First-principles data

3C-GaP, (Si(Ga) + N(P)) complex, charge -1, atom: Ga with 1 N at 1.95 Å and 3 P at 2.35 to 2.42 Å, 2.0 Å from the defect | r²SCAN | ground-state Bader charge of Ga: 1.01 e | shift in the QTAIM atomic charge of Ga from its value in the defect-free crystal: 0.21 e
clean GaN(10-10), surface Ga atom (bonded to 3 N, and to Cl of the adsorbate; level with the adsorbate-free surface's top heavy atom) beside intact adsorbed AlMe2Cl, adsorbed at an areal density of 1.01/nm² | r²SCAN on r²SCAN+rVV10 geometries (remark: at best metastable, as a reacted form is lower) | Bader charge on Ga in the ground state: 1.62 e | Q_Bader of Ga (final state, incl. core-hole charge): 1.92 e